First-principles data

r²SCAN+rVV10 predicts that a surface Ti atom (bonded to 5 O, and to Cl of the adsorbate; 1.3 Å below the adsorbate-free surface's top heavy atom; one of 3 alike) beside the adsorbed product of the step TiCl4 → TiCl3* + Cl* on pristine rutile TiO₂(110) (coverage 0.87 per nm²) (remark: the product may have lower forms) has a d_min(Ti–O) of 1.88 angstrom, a Ti-O bond length (max) of 1.98 angstrom and a d(Ti–Cl_ads) of 2.52 angstrom.